Calculated properties

At the WC level, half-Heusler TiIrSb (F-43m) shows a formation energy of -0.79 eV/atom.
At the SevenNet-0 (machine-learned potential) level, ZrMo3CN (Imm2) shows a formation energy of -0.52 eV/atom.
At the RPA@r2SCAN level, TiAlC2 (P4/mmm) (remark: doubtful: it includes the strain energy of another functional's geometry) shows a formation energy of -0.14 eV/atom.
According to SCAN, ordered Si0.5Ge0.5 (P-4m2) (remark: doubtful: it includes the strain energy of another functional's geometry) has a formation energy of 0.01 eV/atom.
According to PET-OMat-S (machine-learned potential), TaW2MoSi8 (Cmmm) has a formation energy of -0.39 eV/atom.
At the rVV10 level, ordered GeS1.5Te0.5 (Pmn21) shows a formation energy of -0.18 eV/atom.
According to DFT-PBEsol, HgAl2Te4 (P-42m) has a formation energy of -0.33 eV/atom.
According to PET-MAD-S 1.6 (machine-learned potential), La3AgAl3Ge2 (P-62m) has a formation energy of -0.65 eV/atom.
According to DFT-r2SCAN, ZnInGaS4 (I-4) has a formation energy of -0.87 eV/atom.
At the SCAN level, VMo (Fd-3m) (remark: doubtful: it includes the strain energy of another functional's geometry) shows a formation energy of -0.11 eV/atom.
At the DFT-HSE06 level, GaBAsSb (P3m1) (remark: doubtful: it includes the strain energy of another functional's geometry) shows a formation energy of 0.16 eV/atom.
At the PET-MAD-S 1.6 (machine-learned potential) level, ScPdIn2 (P4/mmm) shows a formation energy of -0.55 eV/atom.